Simulation summary

Hf2TiGa2 [P4/mbm], (100) surface, 10.4 Å film; PET-OMat-S (machine-learned potential); specific surface energy 2.1 J/m^2
Ga₅As₃Se₃ [#25]; r²SCAN; Debye temperature from elastic constants 282.0 K
CaCo₂SiP(100) surface [#107], 3.8-Å-thick slab; HSE06 (remark: doubtful: it includes the strain energy of another functional's geometry); specific surface energy 1.8 J/m^2
MgZrGa₆ [#123]; WC; D(E) averaged from about 0.4 eV below to about 0.4 eV above EF 0.366 states/eV per atom
ordered LaZn₀.₂₅Cd₀.₅Hg₀.₂₅Si [#5]; TM; D(E) averaged from about 0.4 eV below to about 0.4 eV above EF 0.604 states/eV per atom
TaNi₂P₂(112̄0) surface [#164], 14.6-Å-thick slab; TM; D(E) averaged from about 0.2 eV below to about 0.2 eV above EF 0.559 states/eV per atom
NiCr₂TiO₆ [#146], neutral titanium-on-chromium antisite (site 1 of 2), 40-site supercell; r²SCAN; average displacement of first-nearest-neighbor atoms away from the defect site -0.004 Å; maximum atomic displacement in the host lattice 0.026 Å
WMo2CrN4 [P-6m2], (11-20) surface, 7.0 Å film; HSE03+SOC; computed energy band gap 0.0 eV